crystal & system & method & remark & Bader effective charge of rhodium in the ground state [e] & QTAIM charge of Rh in the presence of the core hole, including the hole's charge [e] \\
\hline
bare Rh(111) & surface Rh atom (bonded to 9 Rh, and to Ti of the adsorbate; 0.1 Å above the adsorbate-free surface's top heavy atom) beside reacted TiI4 (split into I3Ti (on Rh) and I (on Rh)), coverage 1.01 per nm² & r²SCAN on r²SCAN+rVV10 geometries & other products may be lower & -0.26 & -0.31 \\